When the (1 1 0) Nb9Ni4Ge surface (I4/mcm, tetragonal) (top layer 2 Nb, then Ni, 2 Nb and 2 Nb and, on the other side, top layer 2 Nb, then Ni2Ge2) is calculated with r2SCAN, the mean surface energy γ is 2.47 J m-2 and the isotropic part of the mean tensile surface stress is 2.7 N/m.
We ran r2SCAN on the (11-20) surface of Cu3TeS3Cl (R3m) (ending in CuTeSCl over Cu and, on the other side, ending in Cu over 2 S) and found that its mean surface energy γ is 0.36 J m-2 and its isotropic part of the mean tensile surface stress is 0.1 N/m.
We ran r2SCAN on the (01-12) Ti2FeNiSb2 surface (R3m, rhombohedral) (top layer 2 Ti, then FeNi and, on the other side, top layer 2 Sb, then FeNi) and found that its mean surface energy γ is 1.86 J m-2 and its isotropic part of the mean tensile surface stress is 1.1 N/m.
We ran r2SCAN on the (0 1 1) LuCoC2 surface (Amm2, orthorhombic) (top layer a half-occupied layer of Lu, then C and, on the other side, top layer a half-occupied layer of Lu, then Co) and found that its mean surface energy γ is 2.73 J m-2 and its isotropic part of the mean tensile surface stress is -0.7 N/m.
We ran r2SCAN on the (0 0 1) Zr5Sb3 surface (Pnma, orthorhombic) (top layer a half-occupied layer of Sb, then Zr and, on the other side, top layer a half-occupied layer of Sb, then Sb) and found that its mean surface energy γ is 1.50 J m-2 and its isotropic part of the mean tensile surface stress is 1.2 N/m.
We ran r2SCAN on the (1 1 1) L21 Co2HfGa surface (top layer a half-occupied layer of Co, then Hf and, on the other side, top layer a half-occupied layer of Co, then Ga) and found that its mean surface energy γ is 2.56 J m-2 and its isotropic part of the mean tensile surface stress is 2.2 N/m.
We ran r2SCAN+rVV10 on the (1 0 0) CrW2Te2Se4 surface (Pc, monoclinic) (top layer Se, then W, Se and Se and, on the other side, top layer Te, then Cr) and found that its mean surface energy γ is 0.19 J m-2, its work of cleavage is 24.2 meV/Å^2 and its isotropic part of the mean tensile surface stress is 0.0 N/m.
We ran r2SCAN on the (10-11) NiAs-type IrSb surface (top layer Sb, then Ir and, on the other side, top layer Ir, then Sb) and found that its mean surface energy γ is 1.31 J m-2 and its isotropic part of the mean tensile surface stress is 1.2 N/m.
When the (10-1) surface of Ni4GeSi3 (Pm) (ending in Ge over Si and, on the other side, ending in Si over Si and Ni) is calculated with r2SCAN, the mean surface energy γ is 1.81 J m-2 and the isotropic part of the mean tensile surface stress is 3.0 N/m.
We ran r2SCAN on the (100) surface of half-Heusler MgPtSb (F-43m) (ending in Pt over MgSb and, on the other side, ending in MgSb over Pt) and found that its mean surface energy γ is 1.18 J m-2 and its isotropic part of the mean tensile surface stress is 0.2 N/m.
When the (1 1 0) ZrHg3 surface (Pm-3m, cubic) (top layer 2 Hg, then ZrHg and, on the other side, top layer ZrHg, then 2 Hg) is calculated with r2SCAN, the mean surface energy γ is 1.11 J m-2 and the isotropic part of the mean tensile surface stress is 0.8 N/m.
We ran r2SCAN on the (0001) Ti2AlN surface (P63/mmc, hexagonal) (top layer Al, then Ti and, on the other side, top layer Ti, then N) and found that its mean surface energy γ is 2.37 J m-2 and its isotropic part of the mean tensile surface stress is 1.8 N/m.